## rhombohedral BTO
MS1 results
theoretical widest gap near the Fermi level: 2.918 eV
theoretical gap between filled and empty levels: 2.918 eV
lab value: BaTiO3 (perovskite): band gap = 3.2 eV (approximate, undoped)

## Nb$_3$WMo$_2$ (space group Cm)
PBEsol results
lowest optical phonon at the zone centre (negative if imaginary): 135.0 cm⁻¹

## In$_4$GaAs$_5$ (space group I$\bar{4}$), (100) face, slab thickness = 19.0 Å
HSE06 results
theoretical smallest direct gap: 1.229 eV
lab value: Ga0.2In0.8As (alloy, F-43m): band gap = 0.51 eV (film, 300 K, direct; epitaxial single crystal on (100) GaAs, n = 1e17-1e18 cm-3, electroreflectance)

## Ti$_3$AlC (space group Cmcm), neutral missing titanium atom (v$_{\mathrm{Ti}}$) (15-fold site), 30 atoms per supercell
r2SCAN results
density of states within about 0.4 eV of the Fermi level: 0.695 states/eV per atom

## PrBi2O4Br (space group P4/mmm), neutral O interstitial, 32-atom cell
PBEsol results
largest shift of a host atom: 0.412 Å

## TiTa$_2$C$_2$ (space group C2/c), (110) face, slab thickness = 17.7 Å
r2SCAN results
work function: 3.75 eV

## La2SbSe (space group R-3m), (11-20) surface, 8.9 Å film
r2SCAN+SOC results
work function: 3.01 eV

## CaNiPt$_3$O$_8$ (space group R$\bar{3}$m), neutral calcium-on-platinum antisite (Ca$_{\mathrm{Pt}}$), 26-atom supercell, referenced to the pure elements
r2SCAN+rVV10 results
remark: doubtful: it includes the strain energy of another functional's geometry
defect formation energy: -3.34 eV